Computed values

r2SCAN+rVV10 predicts that a free-standing (100) slab of tetragonal (P42/nmc) Hf0.5Zr0.5O2 with 8 cation layers (3 HF adsorbed on each side of the slab per 37 Å² cell, Hf and Zr on alternating planes, indexed to a 3.6 × 3.6 × 5.2 Å bulk cell) (remark: not checked against measurements; it may have no barrier to the lower form; sensitive to the arrangement of H; only metastable) has an abs(E_vac(top face) − E_vac(bottom face)) of 0.51 eV.